Calculated properties

LAK on r2SCAN geometries gives an O atom (bonded to 1 In and 2 Ga at 1.83 to 2.13 Å) in amorphous InGaZnO4 of low density (5.24 g/cm³) (defect-free, quenched sample 2) (remark: such values missed their lab check; a learned potential made the glass) a C_Q (e²qQ/h) of ¹⁷O of 3.39 MHz.

r²SCAN gives an O atom (bonded to 1 In and 3 Zn; 3.33 Å from the defect) at interstitial H (charge -1; as H on metal; nearest metals In at 1.9 Å, Zn at 1.9 Å, Zn at 3.0 Å, In at 3.1 Å and In at 3.3 Å) in In-Ga-Zn oxide (amorphous, 5:1:6 metal atomic ratio) (remark: such values missed their lab check; a learned potential made the glass; usually not the lowest form at this charge) a C_Q (e²qQ/h) of ¹⁷O of 3.84 MHz and a quadrupolar asymmetry of 0.28.

LAK on r2SCAN geometries predicts that an O atom (bonded to 3 In; 3.12 Å from the defect) at interstitial H (charge -1; as H on metal; nearest metals In at 1.8 Å, In at 2.0 Å, Ga at 2.8 Å, Zn at 3.3 Å and Zn at 3.4 Å) in In-Ga-Zn oxide (amorphous, 4:2:3 metal atomic ratio) (remark: such values missed their lab check; a learned potential made the glass; usually not the lowest form at this charge; includes a lasting rearrangement of the glass) has a C_Q (e²qQ/h) of ¹⁷O of -3.05 MHz.

LAK on r2SCAN geometries gives an O atom (bonded to 2 In and 2 Zn at 1.97 to 2.16 Å) in amorphous In-Zn oxide (In:Zn = 1:1) (defect-free, quenched sample 3) (remark: such values missed their lab check; a learned potential made the glass) a C_Q (e²qQ/h) of ¹⁷O of -3.10 MHz.

HSE06 on r2SCAN geometries gives an O atom (bonded to 4 In; 3.62 Å from the defect) at interstitial H (charge -1; as a hydroxyl; nearest metals In at 2.4 Å, Zn at 2.5 Å, In at 2.5 Å, In at 2.8 Å and In at 2.9 Å) in In-Ga-Zn oxide (amorphous, 4:1:1 metal atomic ratio) (remark: such values missed their lab check; a learned potential made the glass; metals trap two of the electrons, and in HSE06 such forms are almost never as stable as charge +1; includes a lasting rearrangement of the glass) a C_Q (e²qQ/h) of ¹⁷O of 2.88 MHz.

HSE06 on r2SCAN geometries predicts that an O atom (bonded to 2 In and 1 Ga at 1.85 to 2.20 Å) in amorphous In-Ga-Zn oxide (In:Ga:Zn = 3:1:2) (defect-free, quenched sample 3) (remark: such values missed their lab check; a learned potential made the glass) has a C_Q (e²qQ/h) of ¹⁷O of 5.29 MHz.

HSE06 on r2SCAN geometries gives an O atom (bonded to 1 In and 2 Zn; 2.61 Å from the defect) at an O vacancy holding two H (charge 0; as two H on metals; the missing O was bonded to 2 In and 2 Zn; nearest metals Zn at 2.1 Å, Zn at 2.2 Å, In at 2.2 Å, In at 2.5 Å and Zn at 3.5 Å) in In-Ga-Zn oxide (amorphous, 1:1:2 metal atomic ratio) (remark: such values missed their lab check; a learned potential made the glass) a C_Q (e²qQ/h) of ¹⁷O of 4.00 MHz.

HSE06 on r2SCAN geometries predicts that an O atom (bonded to 3 Ga; 2.36 Å from the defect) at an O vacancy holding two H (charge 0; as two H on metals; the missing O was bonded to 3 Ga; nearest metals Ga at 1.8 Å, Ga at 1.8 Å, Ga at 2.5 Å, Ga at 3.1 Å and Ga at 3.5 Å) in amorphous-phase Ga2O3 (remark: such values missed their lab check; a learned potential made the glass) has a C_Q (e²qQ/h) of ¹⁷O of 6.80 MHz.

HSE06 on r2SCAN geometries gives an O atom (bonded to 3 In and 1 Zn; 3.19 Å from the defect) at an O vacancy holding one H (charge -1; as H on metal; the missing O was bonded to 1 Ga and 2 Zn; nearest metals Zn at 1.6 Å, Ga at 1.6 Å, Zn at 2.2 Å, Zn at 2.6 Å and In at 3.3 Å) in In-Ga-Zn oxide (amorphous, 2:1:1 metal atomic ratio) (remark: such values missed their lab check; a learned potential made the glass; the structure isn't a minimum in HSE06; it may ionize in a larger cell; metals trap two of the electrons, and in HSE06 such forms are almost never as stable as charge +1) a C_Q (e²qQ/h) of ¹⁷O of 5.07 MHz.

HSE06 on r2SCAN geometries predicts that an O atom (bonded to 1 In, 1 Ga and 1 Zn; 3.58 Å from the defect) at an O vacancy holding one H (charge -1; as H on metal; the missing O was bonded to 2 In, 1 Ga and 1 Zn; nearest metals Ga at 1.8 Å, In at 1.9 Å, Zn at 2.6 Å, In at 3.0 Å and Ga at 3.6 Å) in In-Ga-Zn oxide (amorphous, 1:3:2 metal atomic ratio) (remark: such values missed their lab check; a learned potential made the glass; it may ionize in a larger cell; metals trap two of the electrons, and in HSE06 such forms are almost never as stable as charge +1) has a C_Q (e²qQ/h) of ¹⁷O of 5.54 MHz.

LAK on r2SCAN geometries gives an O atom (bonded to 2 In, 1 Ga and 1 Zn; 3.98 Å from the defect) at interstitial H (charge -1; as H on metal; nearest metals In at 1.9 Å, In at 2.0 Å, Zn at 3.1 Å, Zn at 3.2 Å and In at 3.3 Å) in amorphous In-Ga-Zn oxide (In:Ga:Zn = 2:1:2) (remark: such values missed their lab check; a learned potential made the glass; the structure isn't a minimum in HSE06; usually not the lowest form at this charge) a C_Q (e²qQ/h) of ¹⁷O of -1.45 MHz.

LAK on r2SCAN geometries predicts that an O atom (bonded to 4 In; to 3 In without the defect; 3.57 Å from the defect) at an O vacancy holding two H (charge +2; as one H on metal and a hydroxyl; the missing O was bonded to 3 In and 1 Ga; nearest metals Ga at 1.8 Å, In at 2.3 Å, In at 2.3 Å, In at 2.3 Å and In at 3.5 Å) in In-Ga-Zn oxide (amorphous, 5:1:3 metal atomic ratio) (remark: such values missed their lab check; a learned potential made the glass) has a C_Q (e²qQ/h) of ¹⁷O of 3.70 MHz.